Simulation summary

Q: What does rev-vdW-DF2 give for Mo(CH3C(O)CC(CH3)O)(acac) adsorbed on Mo(110) (acac: acetylacetonate)?
A: The d$_{min}$(Mo_ads-Mo_surf) is 2.45 Å, the nearest-neighbour C_ads–Mo_surf distance is 2.26 Å, the nearest-neighbour H_ads–Mo_surf distance is 2.11 Å, the nearest-neighbour O_ads–Mo_surf distance is 2.12 Å, the carbon–hydrogen bond length in the adsorbate is 1.14 Å and the r$_{max}$(C–C), adsorbate-internal bonds is 1.52 Å.

Task: estimate the rev-vdW-DF2 result for Mo(HCl)(NH)Cl adsorbed on Mo/N-terminated β-Mo2N(001) (remark: some starts fell apart, so it may be short-lived).
Answer: d$_{min}$(Mo_ads-Mo_surf) 2.67 Å, nearest-neighbour Cl_ads–Mo_surf distance 2.51 Å, nearest-neighbour N_ads–Mo_surf distance 2.03 Å, d$_{max}$(Mo-Cl) within the adsorbate 2.71 Å, chlorine–hydrogen bond length in the adsorbate 1.30 Å and molybdenum–nitrogen bond length in the adsorbate 1.88 Å